Calculated properties

r²SCAN gives the Fe-Pd-Cu compound Fe2Pd6Cu (Fmmm) a magnetic moment of 0.96 μ_B/atom.
r2SCAN+rVV10 shifted to the HSE06 gap gives C4H4Br4O4Pb3 (Pbcn) an energy at which direct absorption first reaches 1 per micrometre of 4.20 eV, a calculated onset–gap separation (E_onset − E_gap) of 0.06 eV, an energy at which direct absorption first reaches 10 per micrometre of 4.39 eV, an absorption coefficient at 589 nm from direct transitions of 0.00 per μm and a maximum theoretical PV efficiency for a 0.5-micrometer-thick absorber (direct absorption only) of 0.0 %.
r²SCAN gives Eu2O2(CO3) (Cmcm) a magnetization of 1.36 T.
r²SCAN predicts that agmantinite (Ag2MnSnS4) has a magnetic moment of 0.00 μ_B/atom.
r2SCAN + SOC predicts that TaIBr3 (Immm) has a SOC-induced valence-band spin splitting of 0.00 meV, a k-linear spin-splitting coefficient of the valence band of 0.00 eV Å, a spin-orbit-induced spin splitting in the conduction band of 0.00 meV and a linear spin-splitting coefficient of the conduction band of 0.00 eV Å.
r2SCAN+rVV10 predicts that C14H12O8SZn (P2/c) has a mh* (∥ b) of 2.1 m0.
r²SCAN gives NiCuAs2 (P-3m1) a reflectivity for light of wavelength 450 nm of 62 %, a reflectivity for light of wavelength 550 nm of 68 %, a reflectivity for light of wavelength 633 nm of 73 % and a reflectivity for light of wavelength 650 nm of 73 %.
r2SCAN+U predicts that sodium vanadium oxide (NaV2O4) (C2/c) has a mh* along c of 1.0 m0, a mh* (∥ b) of 4.2 m0 and a hole effective mass perpendicular to the bc plane of 6.2 m0.